DFT results

FeCu₂Ba₂F₁₂ (P-1), (1-10) surface plane, F-terminated, with F beneath
functional: DFT-r2SCAN
local magnetic moment of the topmost Cu atoms: 0.77 μB
local magnetic moment of the topmost Fe atoms: 3.89 μB

ZnInGaO4 (R3m), Na on Zn's site, in the growth that favours it most
functional: r2SCAN with HSE06 band edges
remark: further charges may be stable
formation energy ΔEf with the Fermi level at the center of the bandgap: 1.71 eV

omeiite (OsAs₂), (110) surface plane, As-terminated, with As and 2 Os beneath, from the bulk band edges
functional: DFT-r2SCAN
ionization potential: 5.46 eV

AgCu2NbSe4 (P-42m), F on Se's site
functional: r2SCAN+rVV10 with HSE06 band edges
spectral width of the emission at room temperature (h⁺ capture, initial q = 0): 0.27 eV